harmonic transition-state theory on RPBE//rev-vdW-DF2 gives HCOOH* dissociation to HCOO* and H* on the Mo(321) surface at a Cp precoverage of 2.4 nm⁻² (lateral cell area: 1.67 nm²) (remark: the layer has a lower arrangement that the search missed; any barrier to entering the layer is left out) a log10 of the reaction probability per collision from the gas (300 °C, if the layer doesn't block it) of -3.2.
harmonic transition-state theory on RPBE//rev-vdW-DF2 gives the reaction Ru(PhEt)(chd)* → Ru(cyclo[CH2CHCHCHCHCH])(PhEt)* + H* on Ru(10-15) precovered with 5.9 CO per nm² (1.69 nm² cell, PhEt: ethylbenzene, chd: 1,3-cyclohexadiene) (remark: may be too fast, as any rise to the separated fragments isn't counted) a log10 of the reaction probability per collision from the gas (300 °C, if the layer doesn't block it) of -16.8.
harmonic transition-state theory on rev-vdW-DF2 gives the reaction Rh(cod)(Cp)* → Rh(cyclo[CCH2CH2CHCHCH2CH2CH])(Cp)* + H* on Rh(211) precovered with 11.2 H per nm² (1.78 nm² cell, cod: 1,5-cyclooctadiene) (remark: this method missed its lab check on clean surfaces' barriers; the barrier may be too high, as the path starts above the reactants' lowest state; may be too fast, as any rise to the separated fragments isn't counted) a log10 of the reaction probability per collision from the gas (300 °C, if the layer doesn't block it) of 0.0.
harmonic transition-state theory on optB88-vdW//rev-vdW-DF2 predicts that the reaction Ir(CH2CHCHCH2)(Cp)* → Ir(cyclo[CCHCHCHCH])(CH2CHCHCH2)* + H* on Ir(111) precovered with 1.9 (Cp) per nm² (lateral cell area: 1.61 nm²) (remark: the same calculation in rev-vdW-DF2 missed its lab check on clean surfaces' barriers; the layer has a lower arrangement that the search missed; any barrier to entering the layer is left out; may be too fast, as any rise to the separated fragments isn't counted) has a log10 of the reaction probability per collision from the gas (300 °C, if the layer doesn't block it) of 0.0.